Calculated properties

rupture of the Si–N linkage of the Si(NH2)2-NH moiety in a ring-shaped silicon nitride model cluster, Si(NH2)2NH(SiH2NH)2, by H3PO4 in water, 3 further explicit waters, etchant at 1 mol/L, associative path / ωB97M-V/C-PCM//B3LYP-D4 (remark: this method missed its lab check; ωB97M-V's Si-N barriers are far below those from measured etch rates) / activation free energy at 25 °C (largest rise from the reactants or any earlier minimum) 13.4 kJ mol⁻¹ / base-10 logarithm of the per-bond Eyring rate in s⁻¹ at 25 °C and an etchant concentration of 1 mol L⁻¹ 10.5
aqueous cleavage of the Si-O bond of C8H24O4Si4 (SMILES C[Si]1(C)O[Si](C)(C)O[Si:1](C)(C)[O:2][Si](C)(C)O1, between its mapped atoms) by acid hydrolysis with H3O⁺, 3 further explicit waters, etchant at 1 mol/L, an alternative to the lowest path found, direct path with no adduct / ωB97M-V/SMD//B3LYP-D4 (remark: this method missed its lab check; probably too high, as the hydronium must stay beside the bond) / activation free energy at 25 °C (largest rise from the reactants or any earlier minimum) 99.1 kJ mol⁻¹
breaking of the Si-N bond of the SiN_x model cluster Si(OH)3-N(SiH3)2 by the HF/H3O⁺ pair in water, 3 further explicit waters, etchant at 1 mol/L, its parts already together, associative path / r2SCAN-D4/SMD//B3LYP-D4 (remark: this method missed its lab check; ωB97M-V's Si-N barriers are far below those from measured etch rates) / activation free energy at 25 °C (largest rise from the reactants or any earlier minimum) 56.9 kJ mol⁻¹ / decadic logarithm of the Eyring–Polanyi rate per bond in s⁻¹ at 25 °C with the pre-formed etchant complex at 1 mol dm⁻³ 2.8
aqueous cleavage of the Ti-N bond of Ti(OOH)(OH)2-NHTi(OH)3 (a cluster model of titanium nitride in peroxide) by HF with H3O⁺, 3 further explicit waters, etchant at 1 mol/L, its parts already together, an alternative to the lowest path found, a path on which the metal first binds the new group / LC-ωPBE-D3(BJ)/SMD//B3LYP-D4 (remark: this method missed its lab check; rough, as a constrained structure stands in for a saddle; the metal has fewer neighbors than in many solids, so may react far more easily than its film; the metal may hold too few waters; ωB97M-V's barriers on metals are below measured ones; forms with a further bridge, which can be much lower, were left out) / activation free energy at 25 °C (largest rise from the reactants or any earlier minimum) 29.4 kJ mol⁻¹